hybrid DFT (HSE06) predicts that MnLaSbO6 (No. 149) ((10-10) biaxial strain, ε = -2%) has a theoretical VBM–CBM gap of 4.14 eV.
r²SCANh gives Ba2HfS4 (I4/mmm) a theoretical VBM–CBM gap of 1.70 eV.
hybrid DFT (HSE06) predicts that SrTa2S4O2 (C2) has a theoretical VBM–CBM gap of 2.78 eV.
hybrid DFT (HSE06) gives K4H4Te3S (No. 1) a theoretical VBM–CBM gap of 1.31 eV.
DD-r²SCANH predicts that Pt2Sn3S8Se2 (No. 156) (uniaxial strain ∥ [11-20]: -0.5%) has a theoretical VBM–CBM gap of 1.22 eV.
HISS gives Cd3Hg2Zn2S7 (R3m) a theoretical VBM–CBM gap of 1.84 eV.
DD-r²SCANH+SOC predicts that Zn3HgCdS5 (No. 160) has a theoretical VBM–CBM gap of 2.24 eV.
hybrid DFT (HSE06) gives HfSnSi2O8 (No. 10) a theoretical VBM–CBM gap of 3.81 eV.
hybrid DFT (HSE06) gives PbRu (No. 221) a theoretical VBM–CBM gap of 0.00 eV.
hybrid DFT (HSE06) gives Ca2CdAl7 (P4mm) a theoretical VBM–CBM gap of 0.00 eV.
hybrid DFT (HSE06) gives IrHfLiGe (No. 216) (+1.5% [001]/[110] shear strain) a theoretical VBM–CBM gap of 1.85 eV.
DFT (PBEsol) gives Lu2Ba3O6 (No. 139) a theoretical VBM–CBM gap of 2.40 eV.
hybrid DFT (HSE06) predicts that SnTaTi2 (No. 225) has a theoretical VBM–CBM gap of 0.00 eV.
ωB97X gives TiS3 (No. 11) a theoretical VBM–CBM gap of 5.66 eV. Experimentally, TiS3 (P21/m) has a band gap of 1.3 eV.
DD-RSH-CAM gives ZnHg2Cd2S5 (No. 160) ((0001) biaxial strain, ε = +0.75%) a theoretical VBM–CBM gap of 1.45 eV.
DD-r²SCANH predicts that SnMg2GeO6 (No. 146) has a theoretical VBM–CBM gap of 6.56 eV.